Calculated properties

At the PBEsol on HSE06 geometries level, the Ge–N complex (GeAl–NO) in α-Al$_2$O$_3$ (charge +1, spin 1/2, about C1 symmetry, nucleus: Al with 5 O at 1.82 to 1.98 Å and 1 N at 2.05 Å, 2.05 Å from the atom with the most spin) (remark: the isotropic part lacks core polarization) shows an isotropic ²⁷Al hyperfine coupling a of -3.08 MHz and an axial ²⁷Al hyperfine coupling b (A∥ = a + 2b) of 2.32 MHz.
At the rev-vdW-DF2 level, SiBr$_3$I on the Si-terminated (110) surface of Mo$_5$Si$_3$ (remark: this method missed its lab check on binding energies) shows a harmonic free energy of adsorption at 10 Pa (200 °C) of 0.54 eV, a harmonic free energy of adsorption at 10 Pa (300 °C) of 0.80 eV and a harmonic free energy of adsorption at 10 Pa (400 °C) of 1.06 eV.
At the r2SCAN+rVV10 level, the etch step (*O)SiF3 + HF(g) + iPrOH(g) → *OH + CH3(CH(CH3)(OH))(g) + SiF4(g) (HF breaking the last Si-O back bond, with iPrOH as the proton's relay; once the site has reacted with 2 HF) on noncrystalline SiO$_2$ surface with 4.1 OH per 100 Å² (scission of the 1.60 Å bond at the Si with starting bonds Si-F 1.56, 1.57, 1.57 Å and Si-O 1.60 Å, in-plane cell area 1.45 nm²) (remark: this method missed its lab check on barriers; one patch of a glass that a learned potential made; one site of one small amorphous model; the products lie above the transition state; the saddle covers only part of the step; the surface is metastable, as it has a lower form) shows an activation barrier (from the adsorbed state) of 0.30 eV, a transition-state energy (relative to the separated reactants) of -1.13 eV and an overall barrier (largest rise from any state to a later one, desorption included) of 1.23 eV.
At the PBEsol ΔSCF on r2SCAN+rVV10 geometries level, a C atom (in C4H9S; bonded to 2 H, C and S) of reacted BuSH (split into C4H9S (on Zr) and H (on O)) on clean monoclinic ZrO$_2$(-111) slab (adsorbed at a surface density of 0.75 × 10¹⁴ per cm²) (remark: its lab check passed, but had no case like this; other products may be lower) shows a core-level C 1s binding energy (from the vacuum level of the adsorbate-free surface, calibrated to one measured line) of 289.97 eV.
According to HSE06, oxygen vacancy near the interface of germanium (110) with GeO$_2$ (z = 5.2 Å into a-GeO$_2$ (z = 0 at interface 1), bonding neighbors: 2 Ge) (remark: one site in one model; shallow levels aren't counted) has a stable charge across the gap of Ge of 0.00 e.
According to G0W0@ωB97X-D3(BJ)//ωB97X-D3(BJ), gaseous CoCl2(SMe2) (name: dichloro(dimethyl sulfide)cobalt) (remark: not checked against measurements) has a binding energy of occupied level 7 (counted from the highest, with levels of like energy grouped) of 11.1 eV, a binding energy of occupied level 8 (counted from the highest, with levels of like energy grouped) of 11.3 eV, a binding energy of occupied level 9 (counted from the highest, with levels of like energy grouped) of 11.3 eV, a binding energy of occupied level 10 (counted from the highest, with levels of like energy grouped) of 11.7 eV, a binding energy of occupied level 11 (counted from the highest, with levels of like energy grouped) of 11.7 eV and a binding energy of occupied level 12 (counted from the highest, with levels of like energy grouped) of 11.9 eV.
At the RPBE//rev-vdW-DF2 level, N$_2$O* → N$_2$* + O* on ethylbenzene-precovered Ru(0001) (1.3 molecules/nm²) (1.59 nm² cell, PhEt: ethylbenzene) (remark: the clean surface's value is doubtful; the clean surface's cell may differ in width) shows an energy of the transition state less that on the clean surface, both relative to the gas of 0.12 eV.
According to HSE06-D3//r2SCAN+rVV10, Si(OEt)4 adsorbed on bare monoclinic HfO2(001) (molecularly adsorbed at 0.95 per nm²) (remark: not checked against measurements; partly dissociated, with a bond stretched by over 18%; the surface is metastable, as it has a lower form; at best metastable, as a reacted form is lower in r2SCAN+rVV10) has an adsorption energy (negative if bound) of -3.73 eV.
At the r2SCAN+rVV10 level, the ligand transfer O* + NbCl5 → O-NbCl4* + Cl*, which hands Cl to a top In atom (originally bonded to 5 O) on bare bixbyite-type In$_2$O$_3$(111) (1.78 nm² surface cell) (remark: other bonds change too) shows a zero-point correction to the activation barrier (from the adsorbed state) of 0.01 eV and a zero-point correction to the transition-state energy (relative to the separated reactants) of 0.03 eV.
At the HSE06 + transition-state theory with r2SCAN prefactors level, interstitial H in amorphous SnO2 (156-atom sample no. 5) (remark: a learned potential made the glass; the activation energy is too high, to judge by measurements on In-Ga-Zn oxides) shows an activation energy of the defect's diffusivity (charge +1, 100 to 400 °C) of 1.08 eV and a log10 of the diffusivity's Arrhenius prefactor in cm²/s (charge +1, 100 to 400 °C) of -1.4.
According to optB88-vdW//rev-vdW-DF2, the dissociation of adsorbed MoO$_2$Br$_2$ into adsorbed MoOBr$_2$ and O on the Mo-covered, Si-terminated Mo$_3$Si(110) surface (17.7 Mo nm⁻²) (surface cell area 1.35 nm²) (remark: the same calculation in rev-vdW-DF2 missed its lab check on clean surfaces' barriers; the barrier may be too high, as the path starts above the reactants' lowest state; the clean surface's value is doubtful) has an energy of the transition state less that on the clean surface, both relative to the gas of -4.43 eV.
At the r2SCAN+rVV10 level, clean MgO(100) with adsorbed NO (molecularly adsorbed at 0.71 per nm²) (remark: not checked against measurements) shows an adsorption energy (negative if bound) of -0.36 eV.